r²SCAN predicts that BiV6 [P4/nmm, tetragonal] has a ΔHf of 0.0 eV/atom.